[HSE06 hybrid DFT] In3Ga3PAs5 [R3], +1% uniaxial strain along [0001]: theoretical band gap = 0.44 eV